Simulation summary

Within r²SCAN+U+rVV10, (NH4)2CrCl6 (Fm-3m) is found to have a magnetic moment of 0.12 μ_B/atom.

BaAgScS3 (Cmcm) was studied in r²SCAN, where its n-type DOS effective mass equals 1.1 m_0, its effective conduction band density of states (300 K) equals 3e+19 per cm³, its splitting between the lowest and second-lowest conduction bands equals 0.09 eV, its hole effective mass equals 0.86 m_0, its hole DOS effective mass equals 0.97 m_0 and its effective valence band density of states (300 K) equals 2.4e+19 per cm³.

Within r²SCAN, hexagonal SrAgSi (#187) is found to have an imaginary part of the interband dielectric function at 0.5 eV of 2.1, an imaginary part of the interband dielectric function at 0.75 eV of 4.1, an imaginary part of the interband dielectric function at 1 eV of 17, an imaginary part of the interband dielectric function at 1.25 eV of 15, an imaginary part of the interband dielectric function at 1.5 eV of 15 and an imaginary part of the interband dielectric function at 2 eV of 13.

trigonal LaAlSi2 (#164) was studied in r²SCAN, where its imaginary part of the interband dielectric function at 0.5 eV equals 51, its imaginary part of the interband dielectric function at 0.75 eV equals 18, its imaginary part of the interband dielectric function at 1 eV equals 15, its imaginary part of the interband dielectric function at 1.25 eV equals 14, its imaginary part of the interband dielectric function at 1.5 eV equals 21 and its imaginary part of the interband dielectric function at 2 eV equals 16.

Within HSE, monoclinic AuTeO4 (#14) is found to have a computed minimum vertical gap between the valence and conduction bands of 0.76 eV.

Within r²SCAN, TiAl3-type Pd3Tl (I4/mmm) is found to have an absorption cross section per unit volume of a small sphere in water from 400 to 700 nm of 20 μm²/μm³ and an absorption cross section per unit volume of a small sphere in water from 700 to 1350 nm of 5.0 μm²/μm³.

Within r²SCAN, orthorhombic BaPdGe3 (#63) is found to have a volume per atom of 21.8 A^3/atom.

Within r²SCAN shifted to the HSE06 gap, K2Al2O(PO4)2 (P-1) is found to have a static index of refraction (electronic only) of 1.51, an electronic contribution to the dielectric constant of 2.28, a n(589 nm) of 1.52, a zero-frequency electronic birefringence Δn(0) of 0.012, a 589 nm birefringence of 0.012 and an Abbe number of 82.

La2Pd4BiAs3 (P-4m2) was studied in r²SCAN, where its Bader partial charge averaged over La sites equals 1.63 e, its Bader partial charge averaged over Pd sites equals -0.50 e, its Bader partial charge averaged over Bi sites equals 0.23 e and its Bader partial charge averaged over As sites equals -0.50 e.

Within r²SCAN+rVV10, orthorhombic NaLi2IBr2 (#36) is found to have a Li–Br nearest-neighbor distance of 2.49 Å, a Li–I nearest-neighbor distance of 2.80 Å and a Na–Br nearest-neighbor distance of 2.84 Å.

Within r²SCAN, cubic AgIn5S8 is found to have a G of 22.3 GPa, a Young's modulus E of 60.6 GPa, a Poisson's ratio of 0.36, a calculated density of 4.84 g cm⁻³, a K of 72.6 GPa and a Ranganathan–Ostoja-Starzewski anisotropy index of 1.8. In the lab, AgIn5S8 (spinel, Fd-3m) shows a density of 4.85 g/cm³ (directly measured, not X-ray).

K2NaNpBr8 (P2/m) was studied in r²SCAN+rVV10, where its E_form equals -1.58 eV per atom.

tetragonal Na2PtH2 (#139) was studied in HSE, where its computed electronic band gap equals 0.00 eV.

Within r²SCAN+rVV10, tetragonal AgCu2SnTe4 (#121) is found to have a V_zz(Sn) of -1.59 ×10²¹ V/m², an EFG asymmetry parameter η at the Sn site of 0.00, a V_zz(Te) of 37.1 ×10²¹ V/m² and an EFG asymmetry parameter η at the Te site of 0.04.

Within r²SCAN, orthorhombic BaNi5Ga3 (#63) is found to have a volume per atom of 15.7 A^3/atom.

monoclinic Ca2ZrVO6 (#14) was studied in r²SCAN+U, where its on-site magnetic moment m_V equals 0.80 μ_B.